orthorhombic K₂InCl₃ (Pmmn) / r2SCAN+rVV10 / field gradient Vzz (K): 0.79 ×10²¹ V/m² / field gradient's asymmetry (K): 0.85 / quadrupole coupling size (K): 1.15 MHz / highest NQR line (K): 0.640 MHz / field gradient Vzz (In): -8.76 ×10²¹ V/m² / field gradient's asymmetry (In): 0.06
rhombohedral SrAgZn₂ (R3m) / DFT (r2SCAN) / interband ε2 (3 eV): 3.4 / interband ε2 (5 eV): 2.8
hexagonal SrAs (P6̄2m) / r2SCAN+rVV10 / distance to the next valence band: 0.00 eV
rhombohedral La₂Pd₆BAs (R3̄m) / DFT (r2SCAN) / calculated band gap: 0.00 eV
orthorhombic Ba₂GaSbS₅ (Pnma) / r2SCAN+rVV10 / mean Bader basin volume (Ba): 26.8 Å³ / mean Bader basin volume (Ga): 11.8 Å³ / mean Bader basin volume (Sb): 22.7 Å³ / mean Bader basin volume (S): 30.6 Å³
orthorhombic Na₂Co(PO₄)F (Pbcn) / r2SCAN+U / electrons per atom (filled shells, F 2p): 5.8 / band centre from the valence band top (filled shells, F 2p): -3.69 eV
rhombohedral Ti₂Mn₃Co (R3̄m) / DFT (r2SCAN) / electrons per atom (filled shells, Ti 3d): 2.9 / band centre from the Fermi level (filled shells, Ti 3d): -1.64 eV / electrons per atom (filled shells, Mn 3d): 5.8 / band centre from the Fermi level (filled shells, Mn 3d): -2.26 eV / electrons per atom (filled shells, Co 3d): 7.8 / band centre from the Fermi level (filled shells, Co 3d): -2.24 eV
CsCoOsP2 (I-4m2) / DFT (r2SCAN) / plasma frequency: 2.51 eV / rms Fermi velocity: 4.12 ×10⁵ m/s / resistivity times mean free path: 33.6 ×10⁻¹⁶ Ω m² / lowest plasma frequency: 0.72 eV / highest plasma frequency: 3.03 eV / resistivity times mean free path along best axis: 23.3 ×10⁻¹⁶ Ω m²
Mg2ScMoO6 (P1) / r2SCAN+U / hole mass (at 16° from [10−1]): 4.9 m_e / hole mass (at 21° from b): 8.0 m_e
monoclinic Ca₂NiTaO₆ (P2₁/m) / r2SCAN+U / shear modulus: 64.4 GPa / Young's modulus: 170 GPa / Poisson ratio: 0.32 / density: 6.02 g/cm³ / hydrostatic bulk modulus: 160 GPa / universal anisotropy index: 1.8
orthorhombic Ti₆Mo₅Ni (Cmmm) / DFT (r2SCAN) / nearest neighbours (Ti–Mo): 2.67 Å / nearest neighbours (Ti–Ni): 2.68 Å
triclinic C₁₄H₁₄Br₄O₅ (P1̄) / r2SCAN+rVV10 / nearest neighbours (H–O): 0.97 Å / nearest neighbours (C–H): 1.08 Å / nearest neighbours (C–O): 1.34 Å / nearest neighbours (C–C): 1.38 Å / nearest neighbours (C–Br): 1.89 Å
monoclinic Sr₄BiI₅ (C2/m) / r2SCAN + spin-orbit coupling / r2SCAN gap with the coupling: 1.39 eV
Ba2LaAu6 (P6/mmm) / DFT (r2SCAN) / mean Bader charge (Ba): 1.35 e / mean Bader charge (La): 1.72 e / mean Bader charge (Au): -0.74 e
orthorhombic Mg₆Au₅As (Immm) / DFT (r2SCAN) / reflectance (450 nm): 75 % / reflectance (550 nm): 78 % / reflectance (633 nm): 79 % / reflectance (650 nm): 80 %
orthorhombic Ba₄Mn₃O₇(BO₃) (Amm2) / r2SCAN+U / mean electron effective mass: 0.69 electron masses
ZrNbAs (I4/mmm) / DFT (r2SCAN) / mean Bader basin volume (Zr): 15.7 Å³ / mean Bader basin volume (Nb): 16.3 Å³ / mean Bader basin volume (As): 23.4 Å³
PdAu2 (R-3m) / DFT (r2SCAN) / states at the Fermi level: 0.42 per eV per atom
monoclinic LaCoGa (C2/m) / DFT (r2SCAN) / states at the Fermi level: 0.59 per eV per atom
tetragonal Ca₂Zn₇Al (P4̄m2) / DFT (r2SCAN) / states at the Fermi level per eV per atom of its element (Ca 3d): 0.59 / states at the Fermi level per eV per atom of its element (Zn 3d): 0.008 / states at the Fermi level per eV per atom of its element (Al 3p): 0.48
SrNiGaGe2 (I-4m2) / DFT (r2SCAN) / states at the Fermi level per eV per atom of its element (Sr 4d): 0.28 / states at the Fermi level per eV per atom of its element (Ni 3d): 0.52 / states at the Fermi level per eV per atom of its element (Ga 4s): 0.057 / states at the Fermi level per eV per atom of its element (Ga 4p): 0.087 / states at the Fermi level per eV per atom of its element (Ge 4s): 0.035 / states at the Fermi level per eV per atom of its element (Ge 4p): 0.22
hexagonal Sc₃FeGa₃Ge₂ (P6̄2m) / DFT (r2SCAN) / field gradient Vzz (Sc): 1.07 ×10²¹ V/m² / field gradient's asymmetry (Sc): 0.30 / quadrupole coupling size (Sc): 5.67 MHz / highest NQR line (Sc): 1.20 MHz / field gradient Vzz (Fe): 0.55 ×10²¹ V/m² / field gradient's asymmetry (Fe): 0.00
tetragonal NbRhIrZn (I4̄m2) / DFT (r2SCAN) / wavelength (dip in reflectance): 580 nm / reflectance (dip in reflectance): 53 %
trigonal ThReBr (P3̄m1) / r2SCAN+rVV10 / wavelength (dip in reflectance): 450 nm / reflectance (dip in reflectance): 31 %